First-principles data

single Mo atom adsorbed at the B step edge (triangular microfacet) of Pd(111) by transition-state theory on RPBE with PBEsol's prefactor (remark: the same calculation in r2SCAN+rVV10 missed its lab check on barriers; the adatom is metastable, as it's lower once it enters or rearranges the surface; functionals disagree on its spin; the slab's magnetism may be an artefact) → hopping rate per path for step descent at 25 °C 0.014 s⁻¹, hopping rate per path for step descent at 100 °C 12 s⁻¹, hopping rate per path for step descent at 250 °C 27000 s⁻¹, hopping rate per path for step descent at 400 °C 1.9e+06 s⁻¹
isolated Rh adatom at a close-packed step edge of V(110) by transition-state theory on RPBE with PBEsol's prefactor (remark: the same calculation in r2SCAN+rVV10 missed its lab check on barriers; the adatom is metastable, as it's lower once it enters or rearranges the surface) → hopping rate per path for step descent at 25 °C 1.4e-11 s⁻¹, hopping rate per path for step descent at 100 °C 6.3e-07 s⁻¹, hopping rate per path for step descent at 250 °C 0.12 s⁻¹, hopping rate per path for step descent at 400 °C 110 s⁻¹
single Ta atom adsorbed at the B step edge (triangular microfacet) of Os(0001) by transition-state theory on r2SCAN+rVV10 (remark: this method missed its lab check on barriers) → hopping rate per path for step descent at 25 °C 5.9e-09 s⁻¹, hopping rate per path for step descent at 100 °C 8.2e-05 s⁻¹, hopping rate per path for step descent at 250 °C 4.3 s⁻¹, hopping rate per path for step descent at 400 °C 1800 s⁻¹
isolated Bi adatom at a close-packed step edge of Nb(110) by transition-state theory on RPBE with PBEsol's prefactor (remark: the same calculation in r2SCAN+rVV10 missed its lab check on barriers; the slab's magnetism may be an artefact) → hopping rate per path for step descent at 25 °C 0.0060 s⁻¹, hopping rate per path for step descent at 100 °C 4.6 s⁻¹, hopping rate per path for step descent at 250 °C 9100 s⁻¹, hopping rate per path for step descent at 400 °C 610000 s⁻¹
isolated Al adatom at a close-packed step edge of Ir(100) by transition-state theory on RPBE with r2SCAN+rVV10's prefactor (remark: the same calculation in r2SCAN+rVV10 missed its lab check on barriers) → hopping rate per path for step descent at 25 °C 5e-09 s⁻¹, hopping rate per path for step descent at 100 °C 9.2e-05 s⁻¹, hopping rate per path for step descent at 250 °C 6.7 s⁻¹, hopping rate per path for step descent at 400 °C 3300 s⁻¹
a single Mg adatom at a B step (with a triangular microfacet) of Mg(0001) by transition-state theory on PBEsol with r2SCAN+rVV10's prefactor (remark: the same calculation in r2SCAN+rVV10 missed its lab check on barriers; only a scale, as the barrier is under 3 kT) → hopping rate per path for step descent at 250 °C 1.1e+11 s⁻¹, hopping rate per path for step descent at 400 °C 2.2e+11 s⁻¹